First-principles data

| formula | space group | method | remark | magnetic moment per atom [Bohr magnetons per atom] |
|---|---|---|---|---|
| Nd2CuRuO6 | P21/c | r2SCAN | 4f moments left out | 0.30 |
| HfTiSe3 | R3m | r2SCAN+rVV10 | the magnetic order is undecided | 0.29 |
| Ti3AuSb5 | P63/mcm | r2SCAN+rVV10 | the magnetic order is undecided | 0.08 |
| Co2NiB | Pnma | r2SCAN | - | 0.82 |
| YNi4PSe4 | P3m1 | r2SCAN+rVV10 | the magnetic order is undecided | 0.13 |
| Sc2In2N3 | P3m1 | r2SCAN | - | 0.00 |
| ScMn3P3 | P21/m | r2SCAN+rVV10 | - | 0.00 |
| Ca2AlVO6 | Cc | r2SCANh | - | 0.00 |
| PdNbO4 | I41md | r2SCAN | - | 0.17 |
| Y3AlSb4 | Pmn21 | r2SCAN+rVV10 | - | 0.00 |
| Bi2VO4 | P-1 | r2SCAN+U+rVV10 | - | 0.00 |
| LaOs3O9 | P-3c1 | HSE06 | - | 0.00 |
| Lu2CuO4 | I4/mmm | HSE06 | - | 0.00 |
| TiMo3Sn2 | P-3m1 | r2SCAN | the magnetic order is undecided | 0.07 |
| ScMnNi4 | F-43m | r2SCAN | - | 0.94 |
| Zr3Nb2Sn2As | P4/mmm | r2SCAN | - | 0.00 |